Calculated properties

With r²SCAN+D3(BJ)-ATM, we obtain for a neutral Au-on-Mg antisite (next to 2 Au and 10 Mg) in Mg7Au in Fm-3m (64-atom cell) (remark: doubtful) a density of states within about 0.4 eV of the Fermi level of 0.444 states/eV per atom.

Calculations on a Li_Zn center (next to 5 Pd, 1 Ti and 8 Zn) in TiPd2Zn3 in P4mm (sublattice concentration 1/12) with DFT (r2SCAN) yield a density of states within about 0.4 eV of the Fermi level of 0.455 states/eV per atom, a spin polarisation near the Fermi level of 5.97 % and a largest spin moment on one atom of 0.612 μB.

Calculations on a Zn_Mn center in MnFeAs in F-43m (sublattice concentration 1/8) with r²SCAN+rVV10 (remark: doubtful: the run may have ended in a false, metastable or unconverged electronic or spin state) yield a density of states within about 0.4 eV of the Fermi level of 0.605 states/eV per atom, a spin polarisation near the Fermi level of -4.24 %, a net spin moment of the cell of 39.09 μB and a largest spin moment on one atom of 3.622 μB.

With DFT-PBEsol, we obtain for a neutral V_Ca center in CaCuO2 in Cmcm (cell size N_atoms = 32) a density of states within about 0.4 eV of the Fermi level of 0.197 states/eV per atom.

Calculations on TiCoSn in Pnma with DFT-PBEsol yield a density of states within about 0.4 eV of the Fermi level of 0.569 states/eV per atom, a shear modulus (Hill average) of 60.12 GPa, a Young's modulus (Hill average) of 156.7 GPa, a Poisson's ratio (Hill average) of 0.303, a longitudinal speed of sound in a polycrystal of 5.303 km/s and a transverse speed of sound in a polycrystal of 2.818 km/s.

With DFT (LDA), we obtain for Ir4Zn3Si in I4/mmm a density of states within about 0.4 eV of the Fermi level of 0.320 states/eV per atom.

Calculations on O substituting for F in Sr5Pb3F in Fmmm (1 in 4) with hybrid DFT (HSE06) yield a density of states within about 0.4 eV of the Fermi level of 0.500 states/eV per atom.

Calculations on a Ga_Zn center (site 2 of 4) in Mg3AuZn8 in R3m (with 3.12% gallium) with r²SCAN+SOC yield a density of states within about 0.4 eV of the Fermi level of 0.249 states/eV per atom.

With DFT (LDA), we obtain for YCu3O4 in Pm-3n a density of states within about 0.4 eV of the Fermi level of 0.386 states/eV per atom.

With optB88-vdW, we obtain for a neutral Si_Sn center (site 2 of 4) in ordered Sn0.4Si0.1Ge0.5 in Cm (cell size N_atoms = 30) a density of states within about 0.4 eV of the Fermi level of 0.108 states/eV per atom.

With hybrid DFT (HSE06), we obtain for Cu substituting for Co in CoNiAs in F-43m (1 in 8) a density of states within about 0.4 eV of the Fermi level of 0.421 states/eV per atom, a spin polarisation near the Fermi level of -3.17 %, a net spin moment of the cell of 9.943 μB and a largest spin moment on one atom of 1.806 μB.

Calculations on In substituting for Si (site 2 of 3) in BaSi6 in Cmcm (1 in 36) with DFT-PBEsol yield a density of states within about 0.4 eV of the Fermi level of 0.309 states/eV per atom.

With DFT-PBEsol, we obtain for a neutral As_Sn center in SnSi2As4 in P-42m (cell size N_atoms = 28) a density of states within about 0.4 eV of the Fermi level of 0.119 states/eV per atom.

Calculations on a Ge_Al center (site 1 of 4) in Mg3LaAl8 in P3m1 (with 12.5% germanium) with HISS yield a density of states within about 0.4 eV of the Fermi level of 0.345 states/eV per atom.

With N12, we obtain for Ni3Au2CuSn6 in P-31m a density of states within about 0.4 eV of the Fermi level of 0.438 states/eV per atom.

Calculations on a neutral Pd_i center in BaPdSbO6 in P312 (cell size N_atoms = 27) with HSE03 yield a density of states within about 0.4 eV of the Fermi level of 0.100 states/eV per atom.